Computed values

Within HSEsol, Zn substituting for Pt in B20 PtAl (P213) (1 in 16) is found to have a density of states within about 0.4 eV of the Fermi energy of 0.101 states/eV per atom.

Within vdW-DF3-opt1, NbRh3 (Pm-3m, no. 221) is found to have a density of states within about 0.4 eV of the Fermi energy of 0.625 states/eV per atom.

Within DFT (r2SCAN), an Ir_Zn^× center in SrIrZnO5 (C2/c, no. 15) (32-atom cell) (remark: doubtful) is found to have a density of states within about 0.4 eV of the Fermi energy of 0.329 states/eV per atom, a spin polarization near the Fermi level of -40.95 %, a cell spin magnetic moment of 7.012 μB and a highest spin magnetic moment among all atomic sites of 0.977 μB.

An Au_Co center in Nb2Fe3Co (R-3m, no. 166) (1 in 4) was studied in DFT (r2SCAN), where its density of states within about 0.4 eV of the Fermi energy equals 1.047 states/eV per atom, its spin polarization near the Fermi level equals 9.39 %, its cell spin magnetic moment equals 35.62 μB and its highest spin magnetic moment among all atomic sites equals 2.659 μB.

A H_i^× center in TaPtTe5 (Cmcm, no. 63) (42-atom cell) was studied in vdW-DF, where its density of states within about 0.4 eV of the Fermi energy equals 0.277 states/eV per atom.

Within DFT (r2SCAN), a Mn_Pd center in NbPd2 (Immm, no. 71) (10% Mn) is found to have a density of states within about 0.4 eV of the Fermi energy of 0.634 states/eV per atom, a spin polarization near the Fermi level of -7.51 %, a cell spin magnetic moment of 3.976 μB and a highest spin magnetic moment among all atomic sites of 3.994 μB.

Within optB86b-vdW, Nb3Mn8Ir (P3m1, no. 156) is found to have a density of states within about 0.4 eV of the Fermi energy of 1.275 states/eV per atom.

A V_Ag^× center (site 1 of 4) in Ag2Al (Cm, no. 8) (36-atom cell) was studied in TM, where its density of states within about 0.4 eV of the Fermi energy equals 0.287 states/eV per atom.

Hf3Au5 (P4/mmm, no. 123) was studied in DFT-PBEsol, where its density of states within about 0.4 eV of the Fermi energy equals 0.518 states/eV per atom.

Within r2SCAN+SOC, Pt5PbSi (P4/mmm, no. 123) is found to have a density of states within about 0.4 eV of the Fermi energy of 0.225 states/eV per atom.

A Ga_Sn center in PdAu2Sn3 (R-3c, no. 167) (16.7% Ga) was studied in hybrid DFT (HSE06), where its density of states within about 0.4 eV of the Fermi energy equals 0.300 states/eV per atom.

Within DFT (r2SCAN), FeW7B4 (C2/m, no. 12) (close pair) is found to have a density of states within about 0.4 eV of the Fermi energy of 0.454 states/eV per atom, a spin polarization near the Fermi level of -12.20 %, a cell spin magnetic moment of 4.803 μB, a highest spin magnetic moment among all atomic sites of 2.587 μB and an E_int of the pair (< 0 for attraction) of 0.004 eV.

CoPd2Ni5 (C2/m, no. 12) was studied in hybrid DFT (HSE06) (remark: doubtful: the cells may be in different spin or electronic states, so their differences needn't come from the stated change), where its density of states within about 0.4 eV of the Fermi energy equals 0.349 states/eV per atom and its spin polarization near the Fermi level equals -42.64 %.

Within DFT-PBEsol, a neutral H vacancy (site 2 of 2) in Sr2NiH5 (I4mm) (32-atom cell) is found to have a density of states within about 0.4 eV of the Fermi energy of 0.206 states/eV per atom, a spin polarization near the Fermi level of 0.62 %, a cell spin magnetic moment of 0.927 μB and a highest spin magnetic moment among all atomic sites of 0.371 μB.

Within DFT (r2SCAN), a Li_Ag center in MgTiAuAg (F-43m, no. 216) (1 in 8) is found to have a density of states within about 0.4 eV of the Fermi energy of 0.566 states/eV per atom.

Within DFT (r2SCAN), Ca3Cu4 (R-3, no. 148) is found to have a density of states within about 0.4 eV of the Fermi energy of 0.447 states/eV per atom.

An Al_Hf center in AlB2-type HfB2 (12.5% Al) was studied in DFT-PBEsol, where its density of states within about 0.4 eV of the Fermi energy equals 0.090 states/eV per atom.

Within DFT (r2SCAN), a neutral Si-on-Mo antisite in MoSi2O6 (C2/c) (36-atom cell) is found to have a density of states within about 0.4 eV of the Fermi energy of 0.184 states/eV per atom.

A neutral In interstitial in In5GaS8 (I-4) (28-atom cell) was studied in DFT-PBEsol, where its density of states within about 0.4 eV of the Fermi energy equals 0.249 states/eV per atom.

Ge2TeSe2S4 (C2/m) was studied in DFT (LDA), where its density of states within about 0.4 eV of the Fermi energy equals 0.146 states/eV per atom.

Within r2SCAN+SOC, Ta3W (R-3m, no. 166) is found to have a density of states within about 0.4 eV of the Fermi energy of 1.034 states/eV per atom.

Within DFT-PBEsol, Ru substituting for Co in CoAg (R-3m) (1 in 16) is found to have a density of states within about 0.4 eV of the Fermi energy of 1.100 states/eV per atom, a spin polarization near the Fermi level of -70.13 %, a cell spin magnetic moment of 27.14 μB and a highest spin magnetic moment among all atomic sites of 1.809 μB.

AlPtNi12Cu2 (I4/mmm, no. 139) was studied in hybrid DFT (HSE06), where its density of states within about 0.4 eV of the Fermi energy equals 0.262 states/eV per atom, its spin polarization near the Fermi level equals -11.16 % and its highest spin magnetic moment among all atomic sites equals 0.982 μB.

An Ag_Zn center (site 2 of 3) in Ba2Au3Zn4Sn (C222, no. 21) (1 in 12) was studied in hybrid DFT (HSE06), where its density of states within about 0.4 eV of the Fermi energy equals 0.406 states/eV per atom.

A Co_Nb center in NbO (Pm-3m, no. 221) (1 in 12) was studied in hybrid DFT (HSE06), where its density of states within about 0.4 eV of the Fermi energy equals 0.257 states/eV per atom, its spin polarization near the Fermi level equals 8.81 %, its cell spin magnetic moment equals 2.579 μB and its highest spin magnetic moment among all atomic sites equals 2.148 μB.

Within DFT (r2SCAN), a Mo_Nb^× center in NbW2Mo5 (I4/mmm, no. 139) (32-atom cell) is found to have a density of states within about 0.4 eV of the Fermi energy of 0.484 states/eV per atom.

ScTiIrCo (F-43m) was studied in GAM, where its density of states within about 0.4 eV of the Fermi energy equals 0.585 states/eV per atom, its spin polarization near the Fermi level equals 36.59 % and its highest spin magnetic moment among all atomic sites equals 1.276 μB.

A Zn_Pt center in La2ScPt2 (P4/mbm, no. 127) (1 in 12) was studied in DFT-PBEsol, where its density of states within about 0.4 eV of the Fermi energy equals 1.065 states/eV per atom.

Within hybrid DFT (HSE06), Sc3AgAl3Ge2 (P31m) is found to have a density of states within about 0.4 eV of the Fermi energy of 0.365 states/eV per atom.

Li substituting for Pt in L12 FePt3 (Pm-3m) (1 in 24) was studied in DFT-PBEsol (remark: not the ground state), where its density of states within about 0.4 eV of the Fermi energy equals 1.024 states/eV per atom, its spin polarization near the Fermi level equals -41.89 %, its cell spin magnetic moment equals 33.73 μB and its highest spin magnetic moment among all atomic sites equals 3.258 μB.

MgScPd4Sn2 (R-3m) was studied in hybrid DFT (HSE06), where its density of states within about 0.4 eV of the Fermi energy equals 0.339 states/eV per atom.

Within DFT-PBEsol, a V_Se^× center in ordered FeTe1.5Se0.5 (Pm, no. 6) (24-atom cell) is found to have a density of states within about 0.4 eV of the Fermi energy of 0.656 states/eV per atom.